Computed values

crystal, system, method, remark, "orders of magnitude in uptake-rate ratio, TiN(100) over SiO₂, at 150 °C"
bare TiN(100) versus amorphous SiO2 with 4.1 OH per nm², "initial uptake of bis(ethylbenzene)molybdenum after the inhibitor acetic acid (100 Pa; a layer with a one-molecule gap in each cell wherever it stays), precursor at 10 Pa", transition-state theory on optB88-vdW//r2SCAN+rVV10 (no better than guessing on published processes), "r2SCAN+rVV10 missed its lab check on sticking probabilities; first steps on ideal surfaces, not a film's selectivity; one patch of a glass that a learned potential made; the slab has a lower form; this approach missed its lab check on selectivity; uptake on SiO2 is rough; uptake on TiN(100) is rough", -5.9